DFT results

formula  space group  system  theory  uniaxial stress (+ tensile, − compressive) [GPa]
O3-NaCoO2  R-3m  +2.4% uniaxial strain along [1-100]  r2SCAN meta-GGA  7.360